First-principles data

α-cristobalite SiO₂(101) with single silanols (one OH per surface Si) at 4.9 per nm², reaction O-Sb(OEt)2* + Sb(SiMe3)3 → O-Sb(OEt)(Sb(SiMe3)2)* + SiMe3(OEt) (ligand swap with a co-reactant; following O-H* + Sb(OEt)3 → O-Sb(OEt)2* + EtOH; the grafted Sb is bonded to one O of the surface), 1.63 nm² slab cell | r²SCAN+rVV10 | Bader atomic charge Q(O) of the reacting atom in the transition-state structure: -1.34 e | Bader atomic charge Q(Si) of the reacting atom in the transition-state structure: 2.76 e
hydroxylated monoclinic HfO₂(1̄11) with 2.3 terminal and 2.3 bridging OH/nm², reaction O-H* + O-AlMe(OiPr)* → (O)2Al(OiPr)* + CH4 (later ligand exchange; following O-H* + AlMe2(OiPr) → O-AlMe(OiPr)* + CH4; the grafted Al is bonded to one O and one OH of the surface), 1.31 nm² slab cell | r²SCAN+rVV10 | Bader atomic charge Q(O) of the reacting atom in the transition-state structure: -1.44 e | Bader atomic charge Q(H) of the reacting atom in the transition-state structure: 0.41 e | Bader atomic charge Q(Al) of the reacting atom in the transition-state structure: 2.54 e | Bader atomic charge Q(C) of the reacting atom in the transition-state structure: -0.62 e
hydroxylated α-Al₂O₃(0001) surface with 15.3 nm⁻² of bridging OH, reaction O-H* + (O)2Ta(NtBu)(NEt2)* → (O)3Ta(NtBu)* + HNEt2 (later ligand exchange; following O-H* + Ta(NtBu)(NEt2)3 → O-Ta(NtBu)(NEt2)2* + HNEt2 and then O-H* + O-Ta(NtBu)(NEt2)2* → (O)2Ta(NtBu)(NEt2)* + HNEt2; the grafted Ta is bonded to two O and one OH of the surface), periodic cell with a 1.37 nm² cross section | r²SCAN+rVV10 (remark: charges from the smooth valence density) | effective Bader charge at the TS geometry of the O atom taking part in the reaction: -1.49 e | effective Bader charge at the TS geometry of the H atom taking part in the reaction: 0.57 e | effective Bader charge at the TS geometry of the Ta atom taking part in the reaction: 2.67 e | effective Bader charge at the TS geometry of the N atom taking part in the reaction: -1.26 e